Task: estimate the LDA on PBEsol geometries result for random substitution of ruthenium by silicon in ruthenium (#194) (N_defects/N_sites = 3.1/100).
Answer: g(EF), electronic density of states per atom at the Fermi level 0.79 states/(eV atom)

Task: estimate the PBEsol + non-self-consistent spin-orbit coupling on rescaled r2SCAN geometries result for a free-standing 0.52 nm thick (100) film of TaAs (I41md) (3 atomic layers).
Answer: g(EF), electronic density of states per atom at the Fermi level 0.676 states/(eV atom)

Q: What does LDA on PBEsol geometries give for N lattice sites left vacant at random in tantalum nitride (#225) (12.0 defects per 100 lattice sites, i.e. 24% of the N sublattice) (remark: the perfect host distorts too)?
A: The g(EF), electronic density of states per atom at the Fermi level is 0.37 states/(eV atom).

Task: estimate the RPBE on rescaled r2SCAN geometries result for an unsupported nanowire of diameter 1.64 nm with its axis along [111], made of molybdenum (#229) (37 atoms/cell).
Answer: g(EF), electronic density of states per atom at the Fermi level 0.851 states/(eV atom)

Task: estimate the GGA-PBEsol result for a freestanding 1.2-nm-thick (110)-oriented thin film of cobalt aluminide (#221) (6 layers of atoms, upper face decorated with ordered nitrogen adatoms at an areal density of 8.9 nm⁻²) (remark: the adsorbed layer is unstable against desorbing as molecules).
Answer: density of states at the Fermi energy per conductor atom 0.457 states/(eV atom)

Task: estimate the PBEsol on rescaled r2SCAN geometries result for an unsupported nanowire of diameter 0.48 nm with its axis along [100], made of rhodium aluminide (#221) (Al2Rh2 per period, 4 atoms in total).
Answer: g(EF), electronic density of states per atom at the Fermi level 0.643 states/(eV atom)

Q: What does r2SCAN on PBEsol geometries give for random substitution of carbon by oxygen in tungsten carbide (#187) (11.8 defects per 100 lattice sites, i.e. 24% of the C sublattice)?
A: The g(EF), electronic density of states per atom at the Fermi level is 0.32 states/(eV atom).

Q: What does PBEsol on rescaled r2SCAN geometries give for a freestanding 0.51-nm-thick (110)-oriented thin film of copper (#225) (4 monolayers)?
A: The g(EF), electronic density of states per atom at the Fermi level is 0.354 states/(eV atom).

Task: estimate the RPBE on rescaled r2SCAN geometries result for an unsupported nanowire of diameter 0.98 nm with its axis along [100], made of rhodium metal (#225) (21 atoms/cell) (remark: functionals differ widely on its moments).
Answer: g(EF), electronic density of states per atom at the Fermi level 1.73 states/(eV atom)

Task: estimate the PBEsol on rescaled r2SCAN geometries result for a free-standing 0.48 nm diameter [100] nanowire of RuAl (Pm-3m) (4 atoms per repeat, as Al2Ru2).
Answer: g(EF), electronic density of states per atom at the Fermi level 0.822 states/(eV atom)

Q: What does RPBE on rescaled r2SCAN geometries give for a freestanding 0.64-nm-thick (110)-oriented thin film of AlIr (#221) (3 layers of atoms, upper face decorated with ordered hydrogen adatoms at an areal density of 7.9 nm⁻²)?
A: The density of states at the Fermi energy per conductor atom is 0.564 states/(eV atom).

Q: What does RPBE on rescaled r2SCAN geometries give for a freestanding 0.47-nm-thick (10-10)-oriented thin film of osmium (#194) (4-atomic-layer slab, Os-terminated on both sides with an unrelaxed first interlayer spacing of 0.79 Å)?
A: The g(EF), electronic density of states per atom at the Fermi level is 1.19 states/(eV atom).